[r2SCAN+rVV10] Ge-substituted Pca2₁ ZrO2, 6.25% of cation sites, (111) film at 0% biaxial strain, one quasi-random Zr30Ge2O64 cell: mean BEC of Ge = 4.46 e, mean BEC of Zr = 5.36 e, mean BEC of O = -2.65 e
[r2SCAN+rVV10] t-phase Hf0.5Zr0.5O2 (space group P42/nmc) with 6.25 cation% Ge, clamped to the polar phase's (111) plane at +2% biaxial strain, in its own lowest orientation, one quasi-random Hf15Zr15Ge2O64 cell (remark: the tetragonal cell is distorted, and is tetragonal only on average): mean BEC of Ge = 3.90 e, mean BEC of Hf = 5.24 e, mean BEC of Zr = 5.33 e, mean BEC of O = -2.60 e